Calculated properties

Within SevenNet-l3i5 (machine-learned potential), tetragonal LaCoPtSi2 (space group P4/nmm) is found to have an average volume per atom of 17.2 A^3/atom.
Within HSE06, tetragonal cadmium germanium nitride (space group I-42d) is found to have an average volume per atom of 13.0 A^3/atom.